DFT results

PBEsol on r2SCAN geometries gives substitutional phosphorus on an nickel site in a-Ni50Zr50 (average over sites) (remark: not checked against measurements; a learned potential made the glass; only 2 sites gave a value; sites were chosen for an easy hop of the host's atom) a binding energy of the solute–V_Ni pair at neighbouring sites (positive = bound) of 0.18 eV and a jump barrier into an adjacent nickel vacancy of 1.12 eV.